First-principles data

r²SCAN gives In5AlP3Sb3 in Amm2 (+0.8% uniaxial strain along [010]) a maximum first-shell P–neighbour separation r_max of 2.974 Å and a mean transverse normal strain of -0.176 %.

GGA-PBEsol gives RbTiPO5 in Pna21 (at 10 GPa) a maximum first-shell P–neighbour separation r_max of 1.544 Å and a relative change in volume ΔV/V_0 of -9.322 %.